Simulation summary

At the ωB97M-V//ωB97X-D3(BJ) level, the gas-phase dissociative electron attachment e⁻ + SnH3(OMe) → SnH3 + OCH3⁻ (remark: not checked against measurements) shows a minimum energy thermochemically required for the reaction at 0 K of 1.75 eV.
According to CCSD(T)//ωB97X-D3(BJ), the EI fragmentation of gaseous N(OH) to N⁺ (N(OH) + e⁻ → N⁺ + OH + 2e⁻) (remark: not checked against measurements) has a minimum energy thermochemically required for the reaction at 0 K of 17.42 eV.
According to r2SCAN-D4//ωB97X-D3(BJ), the gas-phase dissociative ionization e⁻ + Hf(MeCp)2(OMe) → Hf(MeCp)2 + OCH3⁺ (rearranged) + 2 e⁻ (remark: not checked against measurements; a ground state's spin is unsure) has a minimum energy thermochemically required for the reaction at 0 K of 12.37 eV.
At the PBE0-D3(BJ)//ωB97X-D3(BJ) level, the gas-phase EI fragmentation pathway ReOCl₂ + e⁻ → ReCl₂ + O⁺ + 2e⁻ (remark: not checked against measurements) shows a minimum energy thermochemically required for the reaction at 0 K of 20.11 eV.
At the r2SCAN-D4//ωB97X-D3(BJ) level, the gas-phase EI fragmentation InHCl + e⁻ → [InH]⁺ + Cl + 2e⁻ (remark: not checked against measurements) shows a minimum energy thermochemically required for the reaction at 0 K of 10.81 eV.
According to CCSD(T)//ωB97X-D3(BJ), the gas-phase dissociative electron attachment e⁻ + SOBr2 → SOBr + Br⁻ (remark: not checked against measurements) has a minimum energy thermochemically required for the reaction at 0 K of -1.69 eV.
At the B2GP-PLYP-D3(BJ)//ωB97X-D3(BJ) level, the gas-phase dissociative ionization e⁻ + GaH → Ga⁺ + H + 2 e⁻ (remark: not checked against measurements) shows a minimum energy thermochemically required for the reaction at 0 K of 8.66 eV.
At the ωB97M-V//ωB97X-D3(BJ) level, dissociative electron attachment to gas-phase SiFCl₃ yielding SiCl₃⁻ + F (remark: not checked against measurements) shows a minimum energy thermochemically required for the reaction at 0 K of 3.61 eV.
At the CCSD(T)//ωB97X-D3(BJ) level, the gas-phase ion-pair formation e⁻ + GeH2(OMe) → GeH2⁻ + OCH3⁺ (rearranged) + e⁻ (remark: not checked against measurements) shows a minimum energy thermochemically required for the reaction at 0 K of 8.74 eV.
At the r2SCAN-D4//ωB97X-D3(BJ) level, the gas-phase ion-pair formation e⁻ + CH2(SiMe3)2 → (CH3)3SiCH2Si(CH2)(CH3)2⁺ (rearranged) + H⁻ + e⁻ (parent molecule: bis(trimethylsilyl)methane) (remark: not checked against measurements) shows a minimum energy thermochemically required for the reaction at 0 K of 9.33 eV.
At the B2GP-PLYP-D3(BJ)//ωB97X-D3(BJ) level, the gas-phase dissociative electron attachment e⁻ + Ga(iPr) → Ga⁻ + iPr (remark: not checked against measurements; an atom's spin-orbit lowering may be too small) shows a minimum energy thermochemically required for the reaction at 0 K of 2.08 eV.
According to r2SCAN-D4//ωB97X-D3(BJ), the gas-phase dissociative ionization e⁻ + HfCl2(OiPr) → HfCl2⁺ + OiPr + 2 e⁻ (remark: not checked against measurements) has a minimum energy thermochemically required for the reaction at 0 K of 12.76 eV.
According to PBE0-D3(BJ)//ωB97X-D3(BJ), the gas-phase EI fragmentation pathway GeF(NH₂)₂ + e⁻ → Ge(NH₂)₂ + F⁺ + 2e⁻ (remark: not checked against measurements) has a minimum energy thermochemically required for the reaction at 0 K of 20.70 eV.
At the B2GP-PLYP-D3(BJ)//ωB97X-D3(BJ) level, the gas-phase dissociative ionization e⁻ + SiCpH2 → SiH2 + Cp⁺ + 2 e⁻ (remark: not checked against measurements) shows a minimum energy thermochemically required for the reaction at 0 K of 10.31 eV.
According to r2SCAN-D4//ωB97X-D3(BJ), the gas-phase dissociative electron attachment e⁻ + WCl5(NEtMe) → WCl4(NEtMe)⁻ + Cl (remark: not checked against measurements) has a minimum energy thermochemically required for the reaction at 0 K of -0.05 eV.
According to ωB97M-V//ωB97X-D3(BJ), the reaction CuCl(NH₃)(g) + e⁻ → CuCl(g) + NH₃⁺(g) + 2e⁻ (remark: not checked against measurements) has a minimum energy thermochemically required for the reaction at 0 K of 11.84 eV.